Simulation summary

Within transition-state theory on rev-vdW-DF2//r²SCAN+rVV10, the reaction Ru(dmpd)2 → C14H21Ru* + H* (by C-H scission; Ru(dmpd)2 = bis(2,4-dimethylpentadienyl)ruthenium) on clean W(110) surface (1.13 nm² cell, gas at 10 Pa) (remark: this method missed its lab check on sticking probabilities; crowded by its periodic images) is found to have a log10 of the reverse rate constant in s⁻¹ (250 °C) of 3.1 and a log10 of the reaction probability per collision (250 °C) of 0.0.
The reaction Mo(PhEt)2 → C16H19Mo* + H* (by C-H scission; Mo(PhEt)2 = bis(ethylbenzene)molybdenum) on bare Ru(0001) (1.01 nm² cell, gas at 10 Pa) was studied in transition-state theory on rev-vdW-DF2//r²SCAN+rVV10 (remark: this method missed its lab check on sticking probabilities; crowded by its periodic images), where its log10 of the reverse rate constant in s⁻¹ (250 °C) equals 7.0.